Calculated properties

When zinc iron sulfide (Zn2Fe6S11) (#5) is calculated with r²SCAN, the shear modulus of elasticity is 21 GPa and the elastic modulus is 53 GPa.
When the (10-12) surface of Hf2Ti3N4 (P-3m1) is calculated with r²SCAN, the work function is 2.84 eV.
We ran r2SCAN+U on erbium nickel scandium oxide (ErNi2ScO5) (#2) and found that its average volume per atom is 10.7 Å^3/atom.
We ran r2SCAN+rVV10 on yttrium platinum titanium telluride (YPtTiTe5) (#129) and found that its ρ_calc is 7.61 g/cm³, its decomposition energy (negative if stable) is 306 meV/atom, its cohesive energy is 4.16 eV atom⁻¹ and its density of states at the Fermi energy is 0.33 per eV per atom.